At the HSEsol level, Pb2RuTaO6 [P4/mmm] shows a magnetic moment per atom of 0.10 μ_B/atom.